compound  functional  remark  result
tetragonal CdZnTe2 (001) [zincblende (100)] on a body-centered cubic silver phosphate (100) substrate  r2SCAN+rVV10 with HSE06 band edges  -  VBO (CdZnTe2 − Ag3PO4) 1.01 eV; CBO (CdZnTe2 − Ag3PO4) 0.77 eV
tetragonal AlInAs2 (100) [zincblende (110)] on a monoclinic zirconium trisulfide (001) substrate  r2SCAN+rVV10 with HSE06 band edges  -  VBO (AlInAs2 − ZrS3) 1.35 eV; CBO (AlInAs2 − ZrS3) 0.78 eV
cubic thorium(IV) phosphide (110) on a B3 aluminum antimonide (110) substrate  r2SCAN+rVV10 with HSE06 band edges  -  VBO (Th3P4 − AlSb) -0.40 eV; CBO (Th3P4 − AlSb) -1.41 eV
rhombohedral bismuth selenide (0001) on a tetragonal Zr3GeO8 (001) substrate  r2SCAN+rVV10 with HSE06 band edges  -  VBO (Bi2Se3 − Zr3GeO8) 2.50 eV
R3m ZrCl2(0001) on F-43m GaAs(100)  r2SCAN+rVV10 with HSE06 band edges  -  VBO (ZrCl2 − GaAs) 0.35 eV; CBO (ZrCl2 − GaAs) 0.41 eV
R-3m CaCN2(01-12) on R-3m KDyS2(10-11)  r2SCAN+rVV10 with HSE06 band edges  4f levels left out  VBO (CaCN2 − KDyS2) -0.20 eV; CBO (CaCN2 − KDyS2) 1.49 eV
cubic indium antimonide (110) on a tetragonal CdZnTe2 (112) [zincblende (110)] substrate, fit 2  r2SCAN+rVV10  not checked against measurements  VBO (InSb − CdZnTe2) 0.58 eV; CBO (InSb − CdZnTe2) -0.65 eV
F-43m CuCl(110) on P-3m1 TiS2(0001)  r2SCAN+rVV10 with HSE06 band edges  -  VBO (CuCl − TiS2) -0.73 eV; CBO (CuCl − TiS2) 1.02 eV